compound  case  method  remark  result
amorphous InGaZnO4 generated with a cooling rate of 3 K/ps  O atom (bonded to 1 In and 2 Ga; 3.67 Å from the defect) at an O vacancy (charge +2; the missing O was bonded to 1 In, 1 Ga and 2 Zn; nearest metals Zn at 2.1 Å, Zn at 2.3 Å, In at 2.5 Å, Zn at 3.0 Å and Ga at 3.1 Å)  r2SCAN  not checked against measurements; a learned potential made the glass; includes a lasting rearrangement of the glass; without the cell's charged background, about 0.2 eV higher per unit of positive charge; with the core hole its sign may differ  O 1s binding energy shift without final-state effects, relative to the O average in the defect-free film -0.23 eV; initial-state O 1s core-level binding energy shift relative to the same atom in the defect-free structure -0.45 eV
amorphous 2:1:1 indium-gallium-zinc oxide  O atom (bonded to 1 Ga and 2 Zn; 3.35 Å from the defect) at an O vacancy (charge 0; the missing O was bonded to 3 In and 1 Zn; nearest metals Zn at 1.7 Å, In at 1.8 Å, In at 2.2 Å, In at 2.6 Å and Zn at 3.5 Å)  r2SCAN  not checked against measurements; a learned potential made the glass; with the core hole its sign may differ  O 1s binding energy shift without final-state effects, relative to the O average in the defect-free film -0.05 eV; initial-state O 1s core-level binding energy shift relative to the same atom in the defect-free structure 0.17 eV
amorphous 1:4:1 indium-gallium-zinc oxide  O atom (bonded to 4 Ga; 3.57 Å from the defect) at interstitial H (charge -1; as a hydroxyl; nearest metals Ga at 2.4 Å, Ga at 2.4 Å, Ga at 2.4 Å, Ga at 2.5 Å and Ga at 2.8 Å)  r2SCAN  not checked against measurements; a learned potential made the glass; it may ionize in a larger cell; metals trap two of the electrons, and in HSE06 such forms are almost never as stable as charge +1; without the cell's charged background, about 0.2 eV higher per unit of positive charge; with the core hole its sign may differ  O 1s binding energy shift without final-state effects, relative to the O average in the defect-free film 0.00 eV; initial-state O 1s core-level binding energy shift relative to the same atom in the defect-free structure -0.41 eV
amorphous 4:2:3 indium-gallium-zinc oxide  O atom (bonded to 2 In and 1 Ga; 2.85 Å from the defect) at an O vacancy (charge 0; the missing O was bonded to 3 In and 1 Zn; nearest metals In at 1.8 Å, Zn at 1.8 Å, In at 2.5 Å, In at 3.1 Å and Zn at 3.6 Å)  r2SCAN  not checked against measurements; a learned potential made the glass; with the core hole its sign may differ  O 1s binding energy shift without final-state effects, relative to the O average in the defect-free film 0.14 eV; initial-state O 1s core-level binding energy shift relative to the same atom in the defect-free structure 0.16 eV
amorphous In-Ga-Zn oxide (In:Ga:Zn = 10:1:1)  O atom (bonded to 2 In and 1 Ga; 3.07 Å from the defect) at an O vacancy (charge 0; the missing O was bonded to 3 In; nearest metals In at 1.7 Å, In at 2.1 Å, In at 2.1 Å, In at 3.1 Å and In at 3.6 Å)  r2SCAN  not checked against measurements; a learned potential made the glass; with the core hole its sign may differ  O 1s binding energy shift without final-state effects, relative to the O average in the defect-free film 0.27 eV; initial-state O 1s core-level binding energy shift relative to the same atom in the defect-free structure 0.12 eV
In-Ga-O in the amorphous phase (In:Ga at. ratio 3:1)  O atom (bonded to 3 In and 1 Ga; 2.99 Å from the defect) at an O vacancy (charge +2; the missing O was bonded to 3 In and 1 Ga; nearest metals In at 2.2 Å, Ga at 2.3 Å, In at 2.3 Å, In at 2.8 Å and Ga at 3.1 Å)  r2SCAN  not checked against measurements; a learned potential made the glass; without the cell's charged background, about 0.2 eV higher per unit of positive charge; with the core hole its sign may differ  O 1s binding energy shift without final-state effects, relative to the O average in the defect-free film 0.49 eV; initial-state O 1s core-level binding energy shift relative to the same atom in the defect-free structure 0.00 eV
In-Zn-O in the amorphous phase (In:Zn at. ratio 2:1)  O atom (bonded to 2 In and 2 Zn; 3.64 Å from the defect) at an O vacancy (charge 0; the missing O was bonded to 3 In and 1 Zn; nearest metals In at 1.7 Å, Zn at 1.8 Å, In at 2.2 Å, In at 3.0 Å and In at 3.3 Å)  r2SCAN  not checked against measurements; a learned potential made the glass; it may ionize in a larger cell; with the core hole its sign may differ  O 1s binding energy shift without final-state effects, relative to the O average in the defect-free film -0.02 eV; initial-state O 1s core-level binding energy shift relative to the same atom in the defect-free structure -0.10 eV
Ga-Zn-O in the amorphous phase (Ga:Zn at. ratio 1:5)  O atom (bonded to 3 Zn; 3.75 Å from the defect) at interstitial H (charge +1; as a hydroxyl; nearest metals Zn at 2.4 Å, Zn at 2.6 Å, Zn at 2.6 Å, Zn at 2.6 Å and Zn at 2.7 Å)  r2SCAN  not checked against measurements; a learned potential made the glass; without the cell's charged background, about 0.2 eV higher per unit of positive charge; with the core hole its sign may differ  O 1s binding energy shift without final-state effects, relative to the O average in the defect-free film -0.13 eV; initial-state O 1s core-level binding energy shift relative to the same atom in the defect-free structure 0.08 eV
In-Zn-O in the amorphous phase (In:Zn at. ratio 5:1)  O atom (bonded to 3 In and 1 Zn; 3.75 Å from the defect) at interstitial H (charge -1; as a hydroxyl; nearest metals In at 2.7 Å, In at 2.8 Å, In at 2.8 Å, In at 2.8 Å and In at 2.9 Å)  r2SCAN  not checked against measurements; a learned potential made the glass; metals trap two of the electrons, and in HSE06 such forms are almost never as stable as charge +1; includes a lasting rearrangement of the glass; without the cell's charged background, about 0.2 eV higher per unit of positive charge; with the core hole its sign may differ  O 1s binding energy shift without final-state effects, relative to the O average in the defect-free film 0.07 eV; initial-state O 1s core-level binding energy shift relative to the same atom in the defect-free structure -0.04 eV
In-Ga-O in the amorphous phase (In:Ga at. ratio 1:1)  O atom (neighbours Ga at 1.86 Å (which has 4 O), In at 2.12 Å (5 O), In at 2.24 Å (6 O), In at 2.59 Å (6 O)), defect-free, melt-quenched sample 2  r2SCAN  not checked against measurements; a learned potential made the glass  O 1s binding energy shift without final-state effects, relative to the O average in the defect-free film 0.22 eV
amorphous 1:3:2 indium-gallium-zinc oxide  O atom (bonded to 1 In and 2 Zn; 3.84 Å from the defect) at interstitial H (charge -1; as a hydroxyl; nearest metals Zn at 2.4 Å, Zn at 2.5 Å, Ga at 2.5 Å, Zn at 2.8 Å and In at 3.1 Å)  r2SCAN  not checked against measurements; a learned potential made the glass; metals trap two of the electrons, and in HSE06 such forms are almost never as stable as charge +1; includes a lasting rearrangement of the glass; without the cell's charged background, about 0.2 eV higher per unit of positive charge; with the core hole its sign may differ  O 1s binding energy shift without final-state effects, relative to the O average in the defect-free film -0.45 eV; initial-state O 1s core-level binding energy shift relative to the same atom in the defect-free structure -0.08 eV
In-Zn-O in the amorphous phase (In:Zn at. ratio 1:3)  O atom (bonded to 2 In and 2 Zn; 3.97 Å from the defect) at interstitial H (charge +1; as a hydroxyl; nearest metals Zn at 2.4 Å, Zn at 2.5 Å, Zn at 2.5 Å, Zn at 2.5 Å and In at 2.6 Å)  r2SCAN  not checked against measurements; a learned potential made the glass; without the cell's charged background, about 0.2 eV higher per unit of positive charge; with the core hole its sign may differ  O 1s binding energy shift without final-state effects, relative to the O average in the defect-free film 0.07 eV; initial-state O 1s core-level binding energy shift relative to the same atom in the defect-free structure 0.07 eV
amorphous 1:1:4 indium-gallium-zinc oxide  O atom (bonded to 1 In and 2 Zn; to 1 In and 3 Zn without the defect; 3.92 Å from the defect) at an O vacancy (charge +2; the missing O was bonded to 2 In, 1 Ga and 1 Zn; nearest metals In at 1.9 Å, Zn at 2.0 Å, Ga at 2.4 Å, In at 2.6 Å and Zn at 3.2 Å)  r2SCAN  not checked against measurements; a learned potential made the glass; without the cell's charged background, about 0.2 eV higher per unit of positive charge; with the core hole its sign may differ  O 1s binding energy shift without final-state effects, relative to the O average in the defect-free film -0.44 eV; initial-state O 1s core-level binding energy shift relative to the same atom in the defect-free structure -0.23 eV